Calculated properties

bcc Pd was studied in PW91, where its near-Fermi-level density of states (DOS, window half-width ≈ 0.2 eV) equals 1.355 states/eV per atom, its average Fermi velocity equals 4.455 10⁵ m/s and its structural energy difference ΔE relative to the fcc phase equals 43.61 meV per atom.